Calculated properties

LiSr3AlSb2Se2 (P2/m)
functional: r2SCANh
computed VBM–CBM gap: 1.32 eV

BaYGe(101) surface (Pnma)
functional: r²SCAN
surface energy per unit area: 0.47 J/m^2

calcium zirconium sulfide (CaZrS3) (R-3)
functional: r2SCAN+rVV10
volumetric mass density: 3.19 g/cm^3
formation energy with respect to competing phases: 34 meV per atom
cohesive energy: 5.51 eV atom⁻¹

Ca3Te2Se (P6_3/mmc)
functional: r2SCAN+rVV10
volumetric mass density: 4.19 g/cm^3
formation energy with respect to competing phases: 57 meV per atom
cohesive energy: 4.40 eV atom⁻¹

Hf2C(0001) surface (P-3m1)
functional: r²SCAN
work function: 4.71 eV

W3MoN6 (P6_3/mcm)
functional: GGA-PBEsol
volumetric mass density: 11.43 g/cm^3
formation energy with respect to competing phases: 43 meV per atom
total DOS at the Fermi energy: 0.07 per eV per atom

PtCu2Au5 (P4/mmm), (112) surface, slab: large
functional: RPBE
DFT-RPBE adsorption energy E_ads of H: -0.28 eV
DFT-RPBE adsorption energy E_ads of S: -0.71 eV
RPBE adsorption energy difference E_ads(H) − E_ads(S): 0.44 eV

TlSrVO5 (C2/c)
functional: r²SCAN
shear modulus: 27 GPa
tensile modulus: 74 GPa